InGaAlP₃(112̄0) surface in No. 156, 7.9 Å film by GGA-PBEsol => surface energy per unit area 0.8 J/m²
Au3Li in Pm-3m, Pd substituting for Li, 25% Pd by DFT-LDA => electronic DOS in a window of about ±0.4 eV centered on the Fermi energy 0.286 states/eV per atom
α-germanium(II) telluride, neutral germanium-on-tellurium antisite defect (Ge_{Te}), under -1.6% of biaxial strain in the (0001) plane, 32-atom cell, Te-rich by PET-OMAD-S (machine-learned potential) => defect formation enthalpy ΔHf 1.2 eV
WSi2, (001) film, about 8 Å thick, with Ge for the outermost Si by GGA-PBE => work function φ 4.5 eV